## rhombohedral CoY3O6 (#148)
HSE06 hybrid DFT results
calculated energy gap: 4.51 eV

## MoSi2-type Al2Os
DD-RSH-CAM with spin-orbit coupling results
calculated energy gap: 0.82 eV

## YScSe3 (Pnma)
HSE06 hybrid DFT results
calculated energy gap: 2.16 eV

## monoclinic HfSeS (#11)
HSE06+D3 results
calculated energy gap: 1.17 eV

## PaTaO5 (Pbcm)
HSE06 hybrid DFT results
calculated energy gap: 4.16 eV

## trigonal ThLi2N2 (#147), NM calculation
r2SCAN meta-GGA results
calculated energy gap: 2.59 eV

## Hf2Y2O7 pyrochlore
PBE0 results
calculated energy gap: 5.54 eV

## Ruddlesden–Popper Sr3V2O7 (I4/mmm)
r2SCAN meta-GGA results
calculated energy gap: 0.00 eV

## CdGa9Sb9Se (R3m)
HSE06+D3 results
calculated energy gap: 0.81 eV

## tetragonal AlInCu2S4 (#82)
HSE06 hybrid DFT results
calculated energy gap: 2.07 eV

## trigonal Zn2CaP2 (#164)
HSE06 hybrid DFT results
calculated energy gap: 1.55 eV

## Cs2Al2As2O7 (Imm2)
HSE06 hybrid DFT results
calculated energy gap: 4.86 eV

## Zn2GeS4 (I-42m)
DD-RSH-CAM with spin-orbit coupling results
calculated energy gap: 4.24 eV

## orthorhombic Pd7Se4 (#18)
r2SCAN meta-GGA results
calculated energy gap: 0.00 eV

## monoclinic MnNaKO2 (#15)
r2SCAN+U results
calculated energy gap: 1.04 eV

## MgRuF6 (R-3)
HSE06 hybrid DFT results
calculated energy gap: 2.54 eV

## Mg2GeO4 (C2/m)
DD-RSH-CAM with spin-orbit coupling results
calculated energy gap: 6.59 eV
experiment: Mg2GeO4 (spinel, Fd-3m): optical gap = 5.1 eV (film, spectroscopic ellipsometry)

## K2ZnTiO4 (Pca21)
HSE06 hybrid DFT results
calculated energy gap: 5.38 eV

## δ-ULu6O12
DD-RSH-CAM with spin-orbit coupling results
calculated energy gap: 5.05 eV

## monoclinic Cu2Gd2As3O (#11)
HSE06 hybrid DFT results
calculated energy gap: 0.00 eV

## orthorhombic CuLaGe2 (#63)
r2SCAN meta-GGA results
calculated energy gap: 0.00 eV

## trigonal TiO2 (#164)
DD-RSH-CAM results
calculated energy gap: 5.48 eV
experiment: TiO2 (TiO2(B)): band gap = 3.0 eV (n-type)

## monoclinic GaK3Te3 (#14)
DD-r2SCANH with spin-orbit coupling results
calculated energy gap: 3.08 eV

## Hf2TiO6 (C2/c)
HSE06 hybrid DFT results
calculated energy gap: 4.86 eV